Simulation summary

With DFT (PBEsol), we obtain for hexagonal Co (cobalt) (P6_3/mmc) (one-dimensional strain normal to (11-20), laterally clamped) a magnetic moment (per 2-atom cell, at 0% tensile strain) of 3.14 μB, a magnetic moment (per 2-atom cell, at 1.2% tensile strain) of 3.16 μB, a magnetic moment (per 2-atom cell, at 3% tensile strain) of 3.18 μB, a magnetic moment (per 2-atom cell, at 6% tensile strain) of 3.23 μB and a magnetic moment (per 2-atom cell, at 9% tensile strain) of 3.28 μB.